DFT results

Formula  Space group  System  Functional  Remark  Result
VMo4GeSi2  I4/mcm, #140  -  PET-OMat-S (machine-learned potential)  -  G_Hill 109.7 GPa; VRH Young's modulus 281.9 GPa; elastic stiffness constant C11 389.4 GPa; elastic stiffness constant C12 157.0 GPa; elastic stiffness constant C13 137.1 GPa; elastic stiffness constant C33 335.6 GPa
Ga6P5Sb  P3m1  Si substituting for Ga (site 3 of 6), 1 in 18  SOGGA  -  calculated HOMO-LUMO energy gap ΔEHL 0.000 eV
Cd4ZnSeTe4  R3m, #160  (11-20)-oriented surface, 6.7 Å film  DFT (LDA)  doubtful: it includes the strain energy of another functional's geometry  surface energy 0.41 J/m²
LiSrCrF6  P312, #149  neutral H interstitial, 27-atom cell, from the pure elements  DFT-PBEsol  -  energy of formation 2.04 eV
W2SSeTe2  P3m1, #156  As-on-Se substitution, 1 in 4  r²SCAN+rVV10  -  length of lattice vector a 3.396 Å; lattice parameter c 13.41 Å; mean dopant-site bond length (CN = 3) 2.519 Å; ΔV/V (per-atom volumes) -0.548 %
Zr3MoVRuSi3  Pm, #6  -  DFT-r2SCAN  -  net magnetization 0.30 Bohr magnetons per atom
MgCd2ZnTe4  Pm, #6  Ag-on-Zn substitution, 1 in 4  DFT (LDA)  doubtful: it includes the strain energy of another functional's geometry  substitution energy 1.20 eV
In3PSb2  Cm, #8  (010)-oriented surface, 6.7 Å film  DFT-HSE06  -  calculated direct band gap 1.056 eV
Hg2Zn8S2Te5Se3  C2, #5  -  Stillinger-Weber (force field)  -  cell volume per atom 25.9 Å³ per atom
ZrAu2Ga  Fm-3m  (110) surface, 9.3 Å film  r²SCAN+SOC  -  vacuum work function 4.70 eV
Fe5Ni  C2/m, #12  (010)-oriented surface, 10.9 Å film  DFT-HSE06  not the ground state  electronic DOS in a window of about ±0.2 eV centered on the Fermi energy 0.296 states/eV per atom; DOS spin polarization near EF -31.30 %; largest local magnetic moment (spin contribution) 3.265 Bohr magnetons
hexagonal LaH3O3  -  (0001)-oriented surface, 9.5 Å film  DFT-r2SCAN  -  electron affinity χ 1.06 eV